Calculations on a surface Mo atom (bonded to 10 Mo, and to Se of the adsorbate; 0.1 Å above the adsorbate-free surface's top heavy atom; one of 2 alike) beside intact adsorbed H2Se on clean Mo(110) surface (surface coverage 0.89 nm⁻²) with r2SCAN ΔSCF on r2SCAN+rVV10 geometries (remark: its lab check passed, but had no case like this; at best metastable, as a reacted form is lower) yield a core-level Mo 3d5/2 binding energy (from the Fermi level, calibrated to one measured line) of 227.71 eV, a core-level Mo 3d5/2 binding-energy shift (relative to the substrate's own line) of -0.18 eV, an initial-state part of the Mo 3d5/2 shift (relative to the substrate's own line) of -0.06 eV and a final-state (screening) part of the Mo 3d5/2 shift (relative to the substrate's own line) of -0.12 eV.